Computed values

compound; symmetry; method; result
KNaCdSnS₄; I-4, tetragonal; r2SCAN+rVV10 shifted to the HSE06 gap; "direct absorption onset at α = 1 μm⁻¹ 3.09 eV; theoretical energy difference ΔE (absorption onset minus band gap) 0.09 eV; direct absorption onset at α = 10 μm⁻¹ 3.93 eV; α_dir(589 nm) 0.00 per μm; ideal solar cell efficiency for a 0.5 μm thick absorber with direct absorption only 3.5 %"
pyrochlore Gd₂Ir₂O₇; -; HSE; theoretical energy gap for one spin direction 3.47 eV